Simulation summary

According to LAK on r²SCAN geometries, a Zn atom (bonded to 4 O; 2.23 Å from the defect) at an O vacancy (charge +2; the missing O was bonded to 2 In, 1 Ga and 1 Zn; nearest metals In at 2.0 Å, Zn at 2.2 Å, Ga at 2.3 Å, In at 2.7 Å and Zn at 3.3 Å) in amorphous In-Ga-Zn-O (In:Ga:Zn = 1:3:6) (remark: such values missed their lab check; a learned potential made the glass; includes a lasting rearrangement of the glass) has an electric quadrupole interaction constant C_Q(⁶⁷Zn) of 24.0 MHz.
At the HSE06 on r²SCAN geometries level, a Zn atom (bonded to 4 O; 2.67 Å from the defect) at an O vacancy (charge +2; the missing O was bonded to 1 Ga and 3 Zn; nearest metals Zn at 2.1 Å, Zn at 2.6 Å, Zn at 2.7 Å, Ga at 2.9 Å and In at 3.5 Å) in InGaZnO₄ in the amorphous state (remark: such values missed their lab check; a learned potential made the glass) shows an electric quadrupole interaction constant C_Q(⁶⁷Zn) of -21.9 MHz.
At the r²SCAN level, a Zn atom (bonded to 4 O; 3.38 Å from the defect) at an O vacancy (charge 0; the missing O was bonded to 3 In; nearest metals In at 1.8 Å, In at 1.9 Å, In at 2.3 Å, Zn at 3.1 Å and Zn at 3.2 Å) in amorphous indium-zinc oxide (1:5 In:Zn) (remark: such values missed their lab check; a learned potential made the glass) shows an electric quadrupole interaction constant C_Q(⁶⁷Zn) of 25.7 MHz and a quadrupolar asymmetry parameter η_Q of 0.36.
According to r²SCAN, a Zn atom (bonded to 4 O; to 5 O without the defect; 3.99 Å from the defect) at an O vacancy (charge +2; the missing O was bonded to 4 Zn; nearest metals Zn at 1.9 Å, Zn at 2.4 Å, Zn at 2.7 Å, Zn at 2.8 Å and Ga at 3.1 Å) in amorphous Ga-Zn oxide (Ga:Zn = 1:5) (remark: such values missed their lab check; a learned potential made the glass; includes a lasting rearrangement of the glass; the sign means little, as η is near 1) has an electric quadrupole interaction constant C_Q(⁶⁷Zn) of 20.4 MHz and a quadrupolar asymmetry parameter η_Q of 0.92.
At the LAK on r²SCAN geometries level, a Zn atom (bonded to 4 O; 3.95 Å from the defect) at an O vacancy (charge 0; the missing O was bonded to 1 In, 1 Ga and 2 Zn; nearest metals Zn at 1.6 Å, In at 1.9 Å, Zn at 2.3 Å, Ga at 2.5 Å and Zn at 3.2 Å) in amorphous In-Ga-Zn-O (In:Ga:Zn = 1:1:2) (remark: such values missed their lab check; a learned potential made the glass; it may ionize in a larger cell; includes a lasting rearrangement of the glass) shows an electric quadrupole interaction constant C_Q(⁶⁷Zn) of 34.6 MHz.
According to r²SCAN, a Zn atom (bonded to 4 O; 3.37 Å from the defect) at an O vacancy (charge 0; the missing O was bonded to 3 In; nearest metals In at 1.4 Å, In at 2.1 Å, In at 2.4 Å, In at 3.3 Å and In at 3.3 Å) in amorphous indium-zinc oxide (2:1 In:Zn) (remark: such values missed their lab check; a learned potential made the glass) has an electric quadrupole interaction constant C_Q(⁶⁷Zn) of 9.7 MHz and a quadrupolar asymmetry parameter η_Q of 0.45.
According to r²SCAN, a Zn atom (bonded to 3 O and 1 H; to 4 O without the defect; 1.77 Å from the defect) at an O vacancy holding one H (charge +1; as H on metal; the missing O was bonded to 1 Ga and 2 Zn; nearest metals Ga at 1.9 Å, Zn at 2.0 Å, Zn at 2.3 Å, In at 3.0 Å and Ga at 3.4 Å) in amorphous In-Ga-Zn-O (In:Ga:Zn = 5:1:3) (remark: such values missed their lab check; a learned potential made the glass; the sign means little, as η is near 1) has an electric quadrupole interaction constant C_Q(⁶⁷Zn) of 18.3 MHz and a quadrupolar asymmetry parameter η_Q of 0.95.
According to LAK on r²SCAN geometries, a Zn atom (bonded to 4 O; 3.06 Å from the defect) at an O vacancy holding two H (charge +2; as one H on metal and a hydroxyl; the missing O was bonded to 2 In and 2 Zn; nearest metals Zn at 1.8 Å, Zn at 2.3 Å, In at 2.5 Å, In at 2.6 Å and Zn at 2.8 Å) in amorphous In-Zn oxide (In:Zn = 1:3) (remark: such values missed their lab check; a learned potential made the glass) has an electric quadrupole interaction constant C_Q(⁶⁷Zn) of 27.1 MHz.
At the HSE06 on r²SCAN geometries level, a Zn atom (neighbours O at 1.89, 1.97 and 2.07 Å; H at 1.62 Å; nearest metal Zn at 2.62 Å; 1.62 Å from the defect) at an O vacancy holding two H (charge 0; as two H on metals; the missing O was bonded to 2 In, 1 Ga and 1 Zn; nearest metals In at 2.1 Å, In at 2.1 Å, Ga at 2.3 Å, Zn at 2.8 Å and Ga at 3.3 Å) in amorphous In-Ga-Zn oxide (In:Ga:Zn = 3:1:2) (remark: such values missed their lab check; a learned potential made the glass; includes a lasting rearrangement of the glass) shows an electric quadrupole interaction constant C_Q(⁶⁷Zn) of 36.4 MHz and a quadrupolar asymmetry parameter η_Q of 0.24.
According to r²SCAN, a Zn atom (bonded to 5 O; to 6 O without the defect; 2.67 Å from the defect) at interstitial H (charge -1; as a hydroxyl; nearest metals Zn at 2.3 Å, Zn at 2.4 Å, Ga at 2.7 Å, Zn at 2.7 Å and Ga at 2.7 Å) in amorphous In-Ga-Zn-O (In:Ga:Zn = 2:2:1) (remark: such values missed their lab check; a learned potential made the glass; the structure isn't a minimum in HSE06; metals trap two of the electrons, and in HSE06 such forms are almost never as stable as charge +1) has an electric quadrupole interaction constant C_Q(⁶⁷Zn) of -28.2 MHz and a quadrupolar asymmetry parameter η_Q of 0.79.
According to r²SCAN, a Zn atom (bonded to 4 O at 1.94 to 2.07 Å) in amorphous indium-zinc oxide (1:2 In:Zn) (defect-free quenched configuration #1) (remark: such values missed their lab check; a learned potential made the glass) has an electric quadrupole interaction constant C_Q(⁶⁷Zn) of 20.1 MHz and a quadrupolar asymmetry parameter η_Q of 0.25.
At the r²SCAN level, a Zn atom (bonded to 4 O at 1.89 to 2.14 Å) in amorphous In-Ga-Zn-O (In:Ga:Zn = 4:2:3) (defect-free quenched configuration #1) (remark: such values missed their lab check; a learned potential made the glass) shows an electric quadrupole interaction constant C_Q(⁶⁷Zn) of 30.0 MHz and a quadrupolar asymmetry parameter η_Q of 0.65.
According to LAK on r²SCAN geometries, a Zn atom (bonded to 4 O; 3.68 Å from the defect) at an O vacancy (charge +2; the missing O was bonded to 1 In and 2 Ga; nearest metals Ga at 2.2 Å, In at 2.3 Å, Ga at 2.4 Å, Ga at 3.4 Å and Zn at 3.5 Å) in amorphous In-Ga-Zn-O (In:Ga:Zn = 2:3:1) (remark: such values missed their lab check; a learned potential made the glass) has an electric quadrupole interaction constant C_Q(⁶⁷Zn) of -23.1 MHz.
At the HSE06 on r²SCAN geometries level, a Zn atom (bonded to 4 O at 1.92 to 2.04 Å) in amorphous In-Ga-Zn-O (In:Ga:Zn = 1:2:1) (defect-free quenched configuration #4) (remark: such values missed their lab check; a learned potential made the glass) shows an electric quadrupole interaction constant C_Q(⁶⁷Zn) of 27.2 MHz.
At the r²SCAN level, a Zn atom (bonded to 4 O and 1 H; to 4 O without the defect; 1.76 Å from the defect) at interstitial H (charge -1; as H on metal; nearest metals Zn at 1.7 Å, Zn at 1.8 Å, Ga at 2.5 Å, Zn at 3.1 Å and Ga at 3.3 Å) in amorphous gallium-zinc oxide (1:1 Ga:Zn) (remark: such values missed their lab check; a learned potential made the glass; usually not the lowest form at this charge) shows an electric quadrupole interaction constant C_Q(⁶⁷Zn) of 14.4 MHz and a quadrupolar asymmetry parameter η_Q of 0.58.
According to HSE06 on r²SCAN geometries, a Zn atom (bonded to 4 O at 1.89 to 2.05 Å) (the lower in coupling of 2 such) in amorphous Ga-Zn oxide (Ga:Zn = 1:2) (defect-free, quenched sample 1) (remark: such values missed their lab check; a learned potential made the glass) has an electric quadrupole interaction constant C_Q(⁶⁷Zn) of 26.0 MHz.
According to r²SCAN with semicore states, a Zn atom (bonded to 4 O at 1.93 to 2.11 Å) in amorphous In-Ga-Zn-O (In:Ga:Zn = 5:1:6) (defect-free quenched configuration #2) (remark: such values missed their lab check; a learned potential made the glass) has an electric quadrupole interaction constant C_Q(⁶⁷Zn) of -22.8 MHz.
At the HSE06 on r²SCAN geometries level, a Zn atom (bonded to 4 O; 3.29 Å from the defect) at an O vacancy holding one H (charge -1; as H on metal; the missing O was bonded to 2 In and 2 Zn; nearest metals Zn at 2.0 Å, In at 2.1 Å, In at 2.3 Å, Zn at 2.4 Å and Ga at 2.7 Å) in amorphous In-Ga-Zn oxide (In:Ga:Zn = 2:1:2) (remark: such values missed their lab check; a learned potential made the glass; it may ionize in a larger cell; metals trap two of the electrons, and in HSE06 such forms are almost never as stable as charge +1) shows an electric quadrupole interaction constant C_Q(⁶⁷Zn) of 19.8 MHz.
At the r²SCAN level, a Zn atom (bonded to 4 O at 1.88 to 2.05 Å) in amorphous In-Ga-Zn-O (In:Ga:Zn = 1:3:2) (defect-free quenched configuration #4) (remark: such values missed their lab check; a learned potential made the glass) shows an electric quadrupole interaction constant C_Q(⁶⁷Zn) of -20.9 MHz and a quadrupolar asymmetry parameter η_Q of 0.85.
At the LAK on r²SCAN geometries level, a Zn atom (bonded to 4 O; 3.37 Å from the defect) at an O vacancy (charge 0; the missing O was bonded to 2 In, 1 Ga and 1 Zn; nearest metals In at 1.9 Å, In at 2.2 Å, Ga at 2.4 Å, Zn at 3.0 Å and Zn at 3.4 Å) in amorphous In-Ga-Zn-O (In:Ga:Zn = 2:1:3) (remark: such values missed their lab check; a learned potential made the glass; includes a lasting rearrangement of the glass) shows an electric quadrupole interaction constant C_Q(⁶⁷Zn) of 21.6 MHz.
At the HSE06 on r²SCAN geometries level, a Zn atom (bonded to 4 O; 3.78 Å from the defect) at interstitial H (charge -1; as a hydroxyl; nearest metals In at 2.7 Å, In at 2.7 Å, In at 2.9 Å, In at 3.1 Å and Zn at 3.1 Å) in amorphous indium-zinc oxide (1:1 In:Zn) (remark: such values missed their lab check; a learned potential made the glass; it may ionize in a larger cell; metals trap two of the electrons, and in HSE06 such forms are almost never as stable as charge +1; includes a lasting rearrangement of the glass) shows an electric quadrupole interaction constant C_Q(⁶⁷Zn) of 9.5 MHz.
At the HSE06 on r²SCAN geometries level, a Zn atom (bonded to 4 O; 3.14 Å from the defect) at interstitial H (charge +1; as a hydroxyl; nearest metals Zn at 2.3 Å, Ga at 2.5 Å, Zn at 2.5 Å, In at 2.6 Å and Zn at 2.9 Å) in amorphous In-Ga-Zn-O (In:Ga:Zn = 1:1:4) (remark: such values missed their lab check; a learned potential made the glass; includes a lasting rearrangement of the glass) shows an electric quadrupole interaction constant C_Q(⁶⁷Zn) of 13.2 MHz.